DFT results

When LuSc5Au6Sb8 in I-4 (temperature: 600, bands: hse06, carriers: holes, doping: 19) is calculated with AMSET without the carriers' screening of phonons (r2SCAN's bands fitted to HSE06's, with spin-orbit coupling), the hole mobility at 600 K (AMSET) is 18 cm² V⁻¹ s⁻¹, the second-best-axis μ_p at 600 K computed with AMSET is 19 cm² V⁻¹ s⁻¹, the relative contribution of polar optical phonons to hole scattering in the pure crystal at 600 K is 82 %, the 1/τ_POP (holes, pure crystal, 600 K) is 48.7 per ps, the hole mobility at p = 10¹⁹ cm⁻³ and 600 K (AMSET) is 16 cm² V⁻¹ s⁻¹ and the electrical conductivity σ computed with AMSET for 10¹⁹ cm⁻³ hole doping at 600 K is 26 S/cm.